oxidation of the Si-Si bond in the silicon cluster model Si(SiH₃)₂(OH)-SiH₃ by H₂O₂ in aqueous solution, no further explicit waters, etchant at 1 mol/L, one-step oxidation by r2SCAN-D4/SMD//B3LYP-D4 (remark: this method missed its lab check; a closed shell was kept, though an open one is lower) -> Gibbs energy of the transition state relative to the separated reactants (2 Si-O bonds form, Si-Si breaks, O-O breaks and H transfer, 25 °C) 82.2 kJ/mol